Calculated properties

- eta-Ti₃N₂ [R3̄m]: r2SCAN meta-GGA volume 11.2 Å³ per atom